Computed values

Calculations on germanium (Ge) (No. 96) (+1.5% isotropic strain within the (100) plane) with Tersoff (force field) yield an E_strain of 1.906 meV/atom and an avg. in-plane stress (+ = tension) of 0.940 GPa.
With PBEsol, we obtain for RuAl2 (No. 139) (under uniaxial strain of +2% in the [110] direction, other dimensions fixed) an E_strain of 5.620 meV/atom and a stress along the uniaxial loading direction (positive for tension) of 6.592 GPa.